Simulation summary

DFT-r2SCAN predicts that the (3 1 -1) Ba2Ti3O8 surface [C2/m] (outermost layer O, subsurface O and Ti, from the bulk band edges) has a CBM depth below vacuum of 2.8 eV.

DFT-HSE06 gives the (01-12) Ba3In4O9 surface [R32] (outermost layer O, subsurface Ba, from the bulk band edges) a valence band maximum below the vacuum level of 5.2 eV.

DFT-HSE06 predicts that a (10-10) slab of barium hexafluorogermanate (BaGeF6) [R-3] (outermost layer F, subsurface F and F, from the bulk band edges) has a valence band maximum below the vacuum level of 10.9 eV.

DFT-r2SCAN gives a defect pair of a substitutional O impurity at the S site and a substitutional C impurity at the S site in tungstenite (tungsten disulfide) [P63/mmc] (remark: C_S–O_S(-1) has its parts in two layers) a (-/2-) thermodynamic transition level above the valence band edge of 1.17 eV.

DFT-r2SCAN predicts that an electron trapped by its own lattice distortion in HgBeSe2 [I-42d] (remark: no self-trapped carrier was found) has a trapping energy of 0.00 eV.

r2SCAN+rVV10 with HSE06 band edges predicts that Sb vacancy in příbramite (CuSbSe2) [Pnma] (in the growth that favours it most) (remark: further charges may be stable) has a formation energy (charge +1, Fermi level at VBM) of 1.51 eV and a formation energy (charge -3, Fermi level at VBM) of 2.44 eV.

r2SCAN with HSE06 band edges gives ilmenite lithium niobate (remark: only lower bounds) a depth of the n-type pinning level below EC of 0.76 eV.

DFT-r2SCAN predicts that the (0 0 1) MgAu5Ga surface [P4/mmm] (outermost layer a half-occupied layer of Ga, subsurface 2 Au) has a work function φ of 4.8 eV.

r2SCAN with HSE06 band edges predicts that interstitial O in Ga2O3 [Pbcn] has a (2+/+) thermodynamic transition level above the valence band edge of 1.08 eV, a (2+/+) thermodynamic transition level below the conduction band edge of 3.22 eV, a (+/0) thermodynamic transition level above the valence band edge of 1.24 eV, a (+/0) thermodynamic transition level below the conduction band edge of 3.05 eV, a (0/2-) thermodynamic transition level above the valence band edge of 3.43 eV and a (0/2-) thermodynamic transition level below the conduction band edge of 0.86 eV.

DFT-r2SCAN gives aluminum dissolved at low concentration in CoRu7 [P-6m2] (remark: it replaces Ru) a solution energy referenced to the solute chemical potential at saturation of 0.40 eV and a misfit volume ΔV of 0.6 Å³ per solute atom.

DFT-HSE06 gives Mg on Y's site in Cs3Y(PO4)2 [P21] (site 2a at 0.34 0.79 0.34) (remark: further charges may be stable) a (0/-) thermodynamic transition level above the valence band edge of 0.96 eV and a (0/-) thermodynamic transition level below the conduction band edge of 5.29 eV.

DFT-r2SCAN predicts that a defect pair of a vacant In site and a substitutional Si impurity at the In site in cubic indium oxide (remark: the host may rearrange around Si_In–v_In(+3); the host may rearrange around Si_In–v_In(+2)) has a (3+/2+) thermodynamic transition level above the valence band edge of -0.32 eV.

DFT-r2SCAN predicts that the (1 0 2) tetragonal Ba2YCu3O6 surface [P4/mmm] (outermost layer O, subsurface CuO (out of CuO2) and Ba, from the bulk band edges) has a CBM depth below vacuum of 3.9 eV.

DFT-r2SCAN predicts that the (0 0 1) BaRhGe3 surface [I4mm] (outermost layer a half-occupied layer of Ba, subsurface Rh) has a work function φ of 1.8 eV.

DFT-r2SCAN predicts that a random solid solution of Pd3Si0.25P0.75 [Pnma] has a cell volume per atom of 15 Å^3/atom.

DFT-r2SCAN gives the (100) surface of SrGeO3 [Pm-3m] (ending in GeO2 over SrO, from the bulk band edges) a valence band maximum below the vacuum level of 6.7 eV.

DFT-HSE06 gives a vacant Al site in Ag2AlBS4 [I-4] a (+/-) thermodynamic transition level above the valence band edge of 1.09 eV, a (+/-) thermodynamic transition level below the conduction band edge of 2.14 eV, a (-/2-) thermodynamic transition level above the valence band edge of 1.51 eV, a (-/2-) thermodynamic transition level below the conduction band edge of 1.72 eV, a (2-/3-) thermodynamic transition level above the valence band edge of 1.54 eV and a (2-/3-) thermodynamic transition level below the conduction band edge of 1.69 eV.

r2SCAN with HSE06 band edges gives O on As's site in MgAs4 [P41212] (site 8b at 0.02 0.9 0.13) a PL FWHM (300 K, electron capture, initial charge 0) of 0.24 eV.

r2SCAN+U gives VSiO(PO4)2 [P4/ncc] an energy above the ground-state hull of 6 meV/atom and a mass density of 3.04 g cm⁻³.

r2SCAN+rVV10 predicts that a random solid solution of CdGeP0.5As1.5 [I-42d] has a cell volume per atom of 24 Å^3/atom.

DFT-r2SCAN predicts that the (100) surface of PdAgAu2 [P4/mmm] (ending in PdAu over AgAu and, on the other side, ending in AgAu over PdAu) has a surface energy averaged over both terminations of 1.26 J/m2 and a mean surface stress (fxx + fyy)/2 (tension positive) of 1.9 N/m.

DFT-HSE06 gives the (0 0 1) Sr3AlSb3 surface [Cmce] (outermost layer Sr, subsurface 2 Sr, from the bulk band edges) a CBM depth below vacuum of 2.7 eV.

r2SCAN+rVV10 predicts that a random solid solution of CuAl0.25In0.75Te2 [I-42d] has a cell volume per atom of 29 Å^3/atom.

r2SCAN with HSE06 band edges predicts that a substitutional Mn impurity at the Mg site in clinopyroxene CaMgGe2O6 has a zero-phonon energy for hole capture at a centre of charge 0 of 2.87 eV, a relaxation energy for hole capture in charge state 0 of 1.17 eV, an average vibrational quantum for hole capture by a center of charge 0 of 66 meV, a HR factor S, lower limit (h⁺ capture, charge state 0) of 17.7, a classical barrier ΔEb for non-radiative hole capture in the 0 charge state of 0.62 eV and a peak emission energy Eem for hole capture at charge 0 (if radiative) of 1.70 eV.